Simulation summary

crystal	symmetry	method	energy separation ΔE to the next valence band [eV]
Tl3Nd2TbTe6	C2/m	r2SCAN+rVV10	0.90